Simulation summary

We ran r2SCAN+rVV10 on As(O) in O1-NiO2 (P-3m1, no. 164) (1 in 18) and found that its 589 nm reflectivity is 43.31 %, its RI at 589 nm is 3.755, its extinction coefficient at 589 nm is 1.971, its RI at 193 nm is 1.163 and its extinction coefficient at 193 nm is 1.438.
We ran rMGGAC on ZrPtAl (P-62m) (remark: doubtful: the cells may differ in a second way, such as a distortion that only some of them made, so their differences needn't come from the stated change) and found that its 589 nm reflectivity is 53.53 %, its RI at 589 nm is 3.422, its extinction coefficient at 589 nm is 3.147, its RI at 193 nm is 1.790 and its extinction coefficient at 193 nm is 2.075.
When Ge8Se2TeS5 (Cm, no. 8) is calculated with HLE16, the 589 nm reflectivity is 55.66 %, the extinction coefficient at 589 nm is 3.001, the RI at 193 nm is 1.087 and the extinction coefficient at 193 nm is 1.917.
We ran rMS-RPBEl on Be(Si) (site 1 of 5) in SiC (P3m1, no. 156) (5% Be) and found that its 589 nm reflectivity is 14.03 %, its RI at 589 nm is 2.187, its extinction coefficient at 589 nm is 0.136, its RI at 193 nm is 3.774 and its extinction coefficient at 193 nm is 1.419.
When Sb substituting for Hg in HgTe (F-43m) (12.5% Sb) is calculated with DFT-r2SCAN, the 589 nm reflectivity is 35.07 %, the RI at 589 nm is 3.310, the extinction coefficient at 589 nm is 1.347, the RI at 193 nm is 1.352 and the extinction coefficient at 193 nm is 2.015.
When Al(O) in Ru2SrO6 (P-31m, no. 162) (16.7% Al) is calculated with DFT-PBEsol (remark: doubtful: two programs disagree under PBEsol), the 589 nm reflectivity is 46.93 %, the RI at 589 nm is 1.293, the extinction coefficient at 589 nm is 2.119, the RI at 193 nm is 1.862 and the extinction coefficient at 193 nm is 1.235.
When Al4Pt9Pd3 (Amm2, no. 38) is calculated with DFT-PBEsol, the 589 nm reflectivity is 60.35 %, the RI at 589 nm is 3.786, the extinction coefficient at 589 nm is 3.910, the RI at 193 nm is 1.841 and the extinction coefficient at 193 nm is 1.714.
When InAg3LiBa2Ge3 (P-4m2, no. 115) is calculated with DFT-r2SCAN, the 589 nm reflectivity is 57.85 %, the RI at 589 nm is 1.375, the extinction coefficient at 589 nm is 2.722, the RI at 193 nm is 1.100 and the extinction coefficient at 193 nm is 1.685.